Q: What does r2SCAN+rVV10 give for initially bare β-Si3N4(10-10), after adsorbing 0.8 HCl per nm² (1.32 nm² cell) (remark: a rebuilt layer, which a real surface needn't reach)?
A: The mean Bader charge of added Cl bonded to 1 Si is -0.79 e and the mean Cl-Si bond distance for added Cl coordinated to 1 Si is 2.038 Å.

Q: What does ωB97M-V//ωB97X-D3(BJ) give for gaseous TiMeF2⁻ (anion of: difluoro(methyl)titanium) (remark: a ground state's spin is unsure)?
A: The spin multiplicity of the ground state is 3.

Q: What does r2SCAN with spin–orbit coupling + Boltzmann transport give for CsCl-type RhZn (remark: the same calculation in r2SCAN missed its lab check)?
A: The phonon-limited electron mean free path at 295 K, calculated as ρλ divided by the phonon-limited resistivity is 14.5 nm and the electronic mean free path at 295 K, weighted by contribution to the current is 16.1 nm.

Q: What does HSE06 (relaxed in HSE06) give for Cl interstitial in amorphous In-Ga-Zn-O (In:Ga:Zn = 5:1:3) (mean over sites, EF = Ec, versus ½Cl2) (remark: a learned potential made the glass; not checked against measurements)?
A: The defect formation energy, q = -1 is -0.39 eV.

Task: estimate the ωB97M-V//ωB97X-D3(BJ) result for gaseous (CH3)2NCHCH2N(CH3)2 (remark: not checked against measurements; the ion is at best metastable).
Answer: EA_ad -0.06 eV

Q: What does r2SCAN+rVV10 give for silicon-doped ZrO2, antipolar orthorhombic phase (Pbca), dopant concentration 3.12% of cation sites (zero external stress, random alloy modelled by one Zr31SiO64 SQS)?
A: The volume/cation is 33.44 Å3.

Q: What does ωB97M-V/SMD//B3LYP-D4 with no outer waters give for the [TeOF5(OH)]²⁻ dianion in the aqueous phase (pentagonal-bipyramidal geometry, singlet state)?
A: The HOMO energy is -10.614 eV, the LUMO eigenvalue (state may have diffuse character) is -0.552 eV, the continuum solvation energy is -864.5 kJ/mol and the dipole moment (origin at the center of mass) is 5.16 D.

Q: What does DFT-PBEsol give for interstitial H in C (Fd-3m) (in the lowest form on its migration path) (remark: the same calculation in r2SCAN missed its lab check)?
A: The V_rel (q = -1, EF = VBM) is 5.3 Å3 and the relaxation volume for q = -1, EF at the CBM is 4.5 Å3.

Task: estimate the PBE0-D3(BJ)//ωB97X-D3(BJ) result for gaseous RhF2(NH2) (name: amidodifluororhodium) (remark: not checked against measurements).
Answer: VDE of the anion 2.96 eV

Task: estimate the RPBE on rescaled r2SCAN geometries result for an unsupported (110) film with a thickness of 1.05 nm, made of RuAl (Pm-3m, no. 221) (slab of 5 atomic layers, ordered H adlayer (7.9 atoms/nm²) on the top surface) (remark: this method missed its lab check on elements' work functions).
Answer: (Φ_top + Φ_bottom)/2 4.71 eV

Q: What does r2SCAN-D4//ωB97X-D3(BJ) give for gaseous MoCl5(NHMe) (name: pentachloro(methylamido)molybdenum) (remark: not checked against measurements)?
A: The vertical IP is 9.54 eV, the vertical electron affinity (VEA) is 3.61 eV, the EA_ad is 3.97 eV and the VDE of the anion is 4.00 eV.

Task: estimate the rev-vdW-DF2 result for SiCH3 on C/Mo(110) at an C precoverage of 12.5 atoms/nm² (supercell area of 1.12 nm²) (remark: the surface itself rearranges; the layer rearranges into a lower form than its reference; the layer has a lower arrangement that the search missed; may include a further rebuilding of the surface).
Answer: d_min(C–Mo), adsorbate C to surface Mo 2.57 Å, d_min(H–Mo), adsorbate H to surface Mo 2.17 Å, d_min(Si–Mo), adsorbate Si to surface Mo 2.43 Å, longest C-H bond length in the adsorbate 1.13 Å and C-Si bond length of the adsorbed species 1.94 Å

Task: estimate the DFT-r2SCAN result for B at the coincidence boundary between Ru (0001) and WC-prototype TaN (0001) terminated by N (Ru-site substitutional solute 1.5 Å off the interface plane, 1 solute per 1.01 nm², 16:13 surface-cell ratio, 13.9° in-plane rotation, TaN under 2.2% and 2.2% strain) (remark: not checked against measurements; an idealized interface, with no sites tried inside the TaN).
Answer: segregation energy relative to an interstitial site in bulk Ru (negative = favorable segregation) -0.42 eV

Task: estimate the r2SCAN+rVV10 result for a tetragonal P4mm PbTiO3(001) ferroelectric capacitor with Pt(001) electrodes under short-circuit boundary conditions (17 cation planes thick, ending in TiO2, fcc Pt strained to fit the film, abrupt single-domain model, planes counted from the interface that the polarization points away from) (remark: not checked against measurements).
Answer: cation ⟨q_Bader⟩ in cation layer 1 2.23 e, cation ⟨q_Bader⟩ in cation layer 2 1.44 e, cation ⟨q_Bader⟩ in cation layer 3 2.29 e, cation ⟨q_Bader⟩ in cation layer 4 1.43 e, cation ⟨q_Bader⟩ in cation layer 5 2.29 e and cation ⟨q_Bader⟩ in cation layer 6 1.43 e

Task: estimate the r2SCAN+rVV10 result for a loss peak (mostly the symmetric Ge-H stretch of GeH2 bonded to two Ge) in the infrared difference spectrum (after less before, reacting groups only, field normal to the surface, 20 cm-1 line width) of the step H* + H* → H2(g) (with both atoms from the first of two neighbouring top atoms that aren't dimerised (GeH-H and GeH-H); each site atom also has an outer H) on H/Ge(001)-(2×1) (2.6 nm² surface cell) (remark: not checked against measurements; this method's intensities are noisy on Si and Ge, and weak ones by twofold or more; the product may have lower forms).
Answer: equivalent single-line IR intensity of the bleach (peak-height basis, per cell) 7.6 km/mol

Q: What does DFT-r2SCAN give for an O atom (bonded to 2 In and 1 Ga; 3.68 Å from the defect) at an O vacancy (charge 0; the missing O was bonded to 1 In and 2 Ga; nearest metals Ga at 1.4 Å, Ga at 2.0 Å, In at 2.1 Å, Ga at 3.4 Å and Ga at 3.4 Å) in a-InGaO (In:Ga = 1:2) (remark: such values missed their lab check; a learned potential made the glass)?
A: The ¹⁷O quadrupolar coupling constant C_Q is 6.41 MHz and the asymmetry parameter of the nuclear quadrupole interaction is 0.64.

Q: What does scalar-relativistic r2SCAN give for an isolated Br⁰–Cd⁰ atom pair (energies in the center-of-mass system, collision at zero impact parameter, lowest state found) (remark: not checked against measurements)?
A: The minimum internuclear distance at a collision energy of 1000 eV is 0.662 Å and the minimum internuclear distance at a collision energy of 3000 eV is 0.4695 Å.

Task: estimate the r2SCAN+rVV10 result for the reaction PhSH → SPh* + H* (by S-H scission; PhSH = benzenethiol) on pristine Cu(111) (surface cell area 0.88 nm²) (remark: this method missed its lab check on barriers).
Answer: activation energy Ea referenced to the adsorbed state 0.33 eV and ETS − E(separated reactants) -0.84 eV

Q: What does DFT-r2SCAN give for (Y,Gd):ZrO2, tetragonal P42/nmc, 6.25% Y plus 6.25% Gd cation-site substitution with compensating vacancies on 3.12% of O sites (zero external stress, random alloy modelled by one Zr28Y2Gd2O62 SQS) (remark: the same calculation in r2SCAN+rVV10 missed its lab check; a more distorted form of the stress-free polar phase is lower)?
A: The ΔE relative to the polar Pca2_1 phase is -46.5 meV per formula unit.

Task: estimate the PBEsol (partly with r2SCAN force constants) + T-matrix and Boltzmann transport result for Ga-site W in ZnInGaO4 (R3m, no. 160) (ordered structure, +3 charge state, defect concentration 1×10²⁰ cm⁻³, electron-phonon scattering neglected) (remark: the same calculation in r2SCAN missed its lab check on dopants that give free carriers; the defect's scattering is probably a little low; the real, disordered material conducts heat much less well).
Answer: average inverse relaxation time for phonon-defect scattering at 0.5 THz (force-constant change ΔK only) 0.034 ns⁻¹, average inverse relaxation time for phonon-defect scattering at 1 THz (force-constant change ΔK only) 0.45 ns⁻¹, average inverse relaxation time for phonon-defect scattering at 1.5 THz (force-constant change ΔK only) 2.2 ns⁻¹, average inverse relaxation time for phonon-defect scattering at 2 THz (force-constant change ΔK only) 10 ns⁻¹, average inverse relaxation time for phonon-defect scattering at 3 THz (force-constant change ΔK only) 77 ns⁻¹ and average inverse relaxation time for phonon-defect scattering at 4 THz (force-constant change ΔK only) 93 ns⁻¹

Task: estimate the LDA on r2SCAN+rVV10 geometries result for a shorted capacitor of polar (Pca21) Hf0.5Zr0.5O2 (001) between Ti-ended TiN(111) electrodes (8 cation planes thick, ordered alloy, rock-salt TiN strained to fit the film, abrupt single-domain model, polarization counted from cubic fluorite, with 1 O removed for each outermost cation at its top interface, polarized away from the top interface) (remark: not checked against measurements; the film became distorted at an interface).
Answer: electric field across the film thickness (negative when opposing the polarisation) -2.5 MV/cm

Task: estimate the r2SCAN-D4//ωB97X-D3(BJ) result for the gas-phase ligand exchange MoH2Cp2 + AlH3 → MoH3Cp + AlH2Cp (remark: not checked against measurements).
Answer: ΔrH(298 K) 226.2 kJ/mol

Q: What does HSE06 on r2SCAN geometries give for 4H-SiC:B (P63mc, [B] = 3.0×10²¹ cm⁻³, 6.25% of C sites) (uncharged dopants in a regular array, each on a quasi-cubic site next to 4 silicon atoms, r2SCAN lattice as before doping, 3m symmetry at the dopant, SOC ignored) (remark: not checked against measurements; another form is close in energy, and other methods may prefer it; its carriers are neither clearly free nor bound)?
A: The change in energy on doping of the lowest minority-spin level arising from the splitting of the conduction band edge is 0.020 eV, the spectral weight (SW) of the lowest-energy minority-spin level arising from CBM splitting is 54 %, the shift of the second-lowest minority-spin CBM-derived level upon doping is 0.298 eV, the 2nd-lowest Ec sublevel spectral weight (minority spin) is 13 %, the shift on doping of the third-lowest level into which the conduction band edge splits (minority spin) is 0.343 eV and the spectral weight of the third-lowest level into which the conduction band edge splits (minority spin) is 29 %.

Task: estimate the rev-vdW-DF2 result for substitutional Te on the Se site in freestanding 2H-MoSe2 monolayer (remark: not checked against measurements).
Answer: E_form of the neutral defect relative to elemental solid Te and solid Se 0.70 eV

Q: What does DD-r2SCAN give for an Ir interstitial defect in baddeleyite-type HfO2 (total spin moment of 1 μB in the +2 charge state and 0 μB in the +1 charge state) (remark: such values missed their lab check)?
A: The 0 K emission peak width (FWHM) for capture of a CBM electron by the +2 charge state is 0.51 eV.

Task: estimate the r2SCAN ΔSCF on r2SCAN+rVV10 geometries result for a surface O atom (bonded to O and 3 Ti; 0.5 Å below the adsorbate-free surface's top heavy atom; one of 2 alike) beside reacted F2 (split into 2 × F (on Ti)) on clean anatase TiO2(101) (adsorption density 0.86 nm⁻²) (remark: its lab check passed, but had no case like this; other products may be lower).
Answer: O 1s initial-state shift vs. the substrate line 2.05 eV

Task: estimate the r2SCAN-D4//ωB97X-D3(BJ) result for the reaction BH(CO)(g) + e⁻ → B(CO)⁺(g) + H(g) + 2e⁻ (remark: not checked against measurements).
Answer: thermochemical reaction threshold ΔE(0 K) 13.82 eV

Q: What does r2SCAN on r2SCAN+rVV10 geometries give for a free-standing (0001) film of 4 cation layers cut from wurtzite (P63mc) AlN (2×2 cell, with 3 × (F⁻ added on the positive face and H⁺ added on the negative face) per 33 Å² cell) (remark: not checked against measurements; sensitive to the arrangement of H)?
A: The difference in vacuum energy level, positively poled face minus negatively poled face is 4.88 eV.

Q: What does r2SCAN+rVV10 give for the reaction Mo(NMe2)4 → Mo(NMe2)3* + NMe2* (Mo(NMe2)4 = tetrakis(dimethylamido)molybdenum) on pristine Co(0001) (surface cell area 0.84 nm²) (remark: this method missed its lab check on barriers; crowded by its periodic images)?
A: The activation energy Ea referenced to the adsorbed state is 0.37 eV and the ETS − E(separated reactants) is -2.56 eV.

Q: What does transition-state theory with Eckart tunneling on PBE0-D3(BJ)//ωB97X-D3(BJ) give for the gas-phase reaction MoO2Br2 + SiH3NHSiH3 → MoO2(N(SiH3)2)Br + HBr (second reactant: a molecular model of an imide bridge; surface modeled: silicon nitride) (remark: not checked against measurements)?
A: The base-10 logarithm of the limiting high-pressure rate constant k∞ in cm³ molecule⁻¹ s⁻¹ at 100 °C is -23.7, the base-10 logarithm of the limiting high-pressure rate constant k∞ in cm³ molecule⁻¹ s⁻¹ at 200 °C is -22.0, the base-10 logarithm of the limiting high-pressure rate constant k∞ in cm³ molecule⁻¹ s⁻¹ at 300 °C is -20.8 and the base-10 logarithm of the limiting high-pressure rate constant k∞ in cm³ molecule⁻¹ s⁻¹ at 400 °C is -20.0.

Task: estimate the r2SCAN on HSE06 geometries result for interstitial F next to interstitial F in wurtzite GaN (P63mc) (charge -1, spin 1/2, about Cs symmetry, nucleus: N with 4 Ga at 1.92 to 1.97 Å, 2.76 Å from the atom with the most spin) (remark: in a test radical the isotropic part was over 25% off the all-electron value).
Answer: ¹⁴N isotropic hyperfine coupling constant 2.11 MHz and ¹⁴N dipolar HFCC A_dip (A∥ = A_iso + 2A_dip) 1.24 MHz

Task: estimate the transition-state theory on r2SCAN+rVV10 result for the reaction Si-O + NH3 → Si-NH2 + H-O of one molecule with one Si-O bond in organosilicate glass (SiCOH) with 25% of its bridges as Si-CH2-Si (Si32C16O48H32 model) (scission of a representative 1.62 Å bond, with 4 O around the attacked silicon and 2 Si subtending 136° at the leaving oxygen) (remark: not checked against measurements; the glass is a bond-switching model; no tunnelling or back reaction).
Answer: pre-exponential factor including the ZPE term at 25 °C (log10 of the value in s⁻¹) 14.6, log10 of the rate constant in s⁻¹ from the pre-reaction complex at 400 °C -3.3, log10 of the reaction rate per bond in s⁻¹ at 400 °C, in equilibrium with the gas at 1 bar -10.3, pre-exponential factor including the ZPE term at 400 °C (log10 of the value in s⁻¹) 13.4, log10 of the rate constant in s⁻¹ from the pre-reaction complex at 900 °C 3.5 and log10 of the reaction rate per bond in s⁻¹ at 900 °C, in equilibrium with the gas at 1 bar -3.6